{"formula": "Ba2OsHO6", "sg": "Cm", "case": "substitutional La impurity at the Ba site (La_Ba), 1 in 10", "xc": "hybrid DFT (HSE06)", "remark": "not the ground state", "calculated ε(lowest unoccupied) − ε(highest occupied) [eV]": 1.075, "net spin magnetic moment per cell [Bohr magnetons]": 6, "largest single-site spin moment (m_max) [Bohr magnetons]": 0.949}
{"formula": "H2VSeO5", "sg": "P-1", "xc": "mTASK", "calculated ε(lowest unoccupied) − ε(highest occupied) [eV]": 1.820}
{"formula": "Ag2CdSiSe3Te", "sg": "Cm", "case": "Cu substituting for Cd, 1 in 4", "xc": "DFT (LDA)", "calculated ε(lowest unoccupied) − ε(highest occupied) [eV]": 0.000}
{"formula": "2H-CrS2", "sg": "P6_3/mmc", "case": "substitutional Bi impurity at the Cr site (Bi_Cr), 1 in 8", "xc": "HSE12s", "remark": "doubtful: the moment doesn't fit the electron count, so bands are partly filled on this k-mesh", "calculated ε(lowest unoccupied) − ε(highest occupied) [eV]": 0.000, "net spin magnetic moment per cell [Bohr magnetons]": 15.5, "largest single-site spin moment (m_max) [Bohr magnetons]": 3.019}
{"formula": "In2Ga2Se3Te", "sg": "P1", "case": "substitutional Hg impurity at the Ga site (Hg_Ga) (next to 1 Ga and 3 Se), 1 in 8", "xc": "DFT (LDA)", "calculated ε(lowest unoccupied) − ε(highest occupied) [eV]": 0.000}
{"formula": "Sn3Ge7Si6", "sg": "Cm", "case": "neutral Ge-on-Si antisite (site 6 of 6), 48-atom cell", "xc": "hybrid DFT (HSE06)", "calculated ε(lowest unoccupied) − ε(highest occupied) [eV]": 0.083}
{"formula": "Ba2Pd4SbS7", "sg": "Cm", "case": "close pair", "xc": "DFT-PBEsol", "calculated ε(lowest unoccupied) − ε(highest occupied) [eV]": 0.000}
{"formula": "zinc telluride ZnTe", "sg": "P6_422", "case": "substitutional Pd impurity at the Zn site (Pd_Zn), 1 in 12", "xc": "DFT-PBEsol", "calculated ε(lowest unoccupied) − ε(highest occupied) [eV]": 0.000}
{"formula": "Ca2H3Br", "sg": "P-3m1", "case": "neutral vacant Br site (Va_Br), 54-atom cell", "xc": "DFT (LDA)", "calculated ε(lowest unoccupied) − ε(highest occupied) [eV]": 0.259}
{"formula": "Sn5Ge5Si6", "sg": "P3m1", "case": "neutral vacant Si site (Va_Si) (site 3 of 6), 48-atom cell", "xc": "DFT (r2SCAN)", "calculated ε(lowest unoccupied) − ε(highest occupied) [eV]": 0.000}
{"formula": "hafnium vanadium oxide HfVO4", "sg": "C2/m", "case": "substitutional S impurity at the O site (S_O) (site 1 of 4), 1 in 24", "xc": "DFT-PBEsol", "calculated ε(lowest unoccupied) − ε(highest occupied) [eV]": 0.243}
{"formula": "indium aluminum antimonide In5Al3Sb8", "sg": "Pm", "case": "neutral vacant Sb site (Va_Sb) (site 8 of 8), 32-atom cell", "xc": "DFT (LDA)", "calculated ε(lowest unoccupied) − ε(highest occupied) [eV]": 0.000}
{"formula": "Ba3SiO", "sg": "Imma", "case": "neutral vacant Ba site (Va_Ba) (site 1 of 2), 30-atom cell", "xc": "hybrid DFT (HSE06)", "remark": "doubtful: the moment doesn't fit the electron count, so bands are partly filled on this k-mesh", "calculated ε(lowest unoccupied) − ε(highest occupied) [eV]": 0.000, "net spin magnetic moment per cell [Bohr magnetons]": 1.25, "largest single-site spin moment (m_max) [Bohr magnetons]": 0.456}
{"formula": "Li2Cd2PSb", "sg": "R3m", "xc": "PBEsol+D3", "calculated ε(lowest unoccupied) − ε(highest occupied) [eV]": 0.000}
{"formula": "Cd5HgSe4Te2", "sg": "Cm", "case": "substitutional Bi impurity at the Te site (Bi_Te) (next to 3 Cd and 1 Hg), 1 in 6", "xc": "r²SCAN+D3(BJ)", "calculated ε(lowest unoccupied) − ε(highest occupied) [eV]": 0.000}
{"formula": "Hg4SSe3", "sg": "Pmn2_1", "case": "substitutional Te impurity at the Se site (Te_Se) (site 2 of 2), 1 in 12", "xc": "DFT (LDA)", "calculated ε(lowest unoccupied) − ε(highest occupied) [eV]": 0.000}